DFT results

cubic BN (F-43m) with Si on 6.25% of the N sites (5.3×10²¹ cm⁻³), periodic array of neutral dopants, at the undoped r2SCAN lattice, site symmetry -43m, no spin-orbit coupling / LAK on r²SCAN geometries (remark: not checked against measurements; another form is close in energy, and other methods may prefer it; its carriers are neither clearly free nor bound; the valence band edge is ill-defined) / calculated ε̄_p(min) − E$_V$ of the in-gap Si p level, minority spin 1.69 eV / calculated lower edge of the minority-spin Si p in-gap level relative to the valence band maximum 1.38 eV / calculated top of the minority-spin-channel Si p defect band in the gap, referenced to the VBM 2.22 eV / occupancy of the minority-spin Si p-like gap state 81 % / Si character of the minority-spin Si p level in the band gap 28 %